{"compound": "MoSi2", "space_group": "I4/mmm", "system": "free-standing 1.81 nm thick (110) film, 8 atomic layers, with 5.6 F atoms/nm² adsorbed in an ordered layer on the top face, 300 K, current along [1-1-1]", "method": "RPBE on rescaled r2SCAN geometries", "remark": "not checked against measurements", "ballistic conductance per width G/W at -0.2 eV relative to the Fermi level [G₀/nm]": 8.31, "ballistic conductance per width G/W at -0.1 eV relative to the Fermi level [G₀/nm]": 7.12, "ballistic conductance per width G/W at +0.1 eV relative to the Fermi level [G₀/nm]": 5.23, "ballistic conductance per width G/W at +0.2 eV relative to the Fermi level [G₀/nm]": 5.43}